Simulation summary

According to r2SCAN ΔSCF on r2SCAN+rVV10 geometries, a surface Zn atom (bonded to 3 O, and to Cl of the adsorbate; 0.9 Å below the adsorbate-free surface's top heavy atom) beside intact adsorbed TaCl5 on amorphous InGaZnO4 with 6.9 OH per nm² (coverage 0.86 per nm²) (remark: its lab check passed, but had no case like this; one small patch, and a learned potential made the glass; the surface is metastable, as it has a lower form; its calibration, in a metal, may not carry over; at best metastable, as a reacted form is lower; a bond of the surface opens) has a Zn 2p3/2 BE (vs. E_vac of the adsorbate-free surface, one-point calibration to experiment) of 1026.30 eV.
At the PBEsol ΔSCF on r2SCAN+rVV10 geometries level, a surface Zn atom (bonded to 3 O, and to S of the adsorbate; 1.1 Å below the adsorbate-free surface's top heavy atom) beside reacted EtSH (split into C2H5S (on Zn) and H (on O)) on hydroxylated (0001) surface of wurtzite ZnO with 5.6 bridging OH groups per nm² (coverage = 0.92/nm2) (remark: its lab check passed, but had no case like this; the slab has an unscreened polarization field; the slab's own field lowers the top's lines by roughly 0.2 eV against the substrate's; its calibration, in a metal, may not carry over; other products may be lower) shows a Zn 2p3/2 BE (vs. E_vac of the adsorbate-free surface, one-point calibration to experiment) of 1024.44 eV.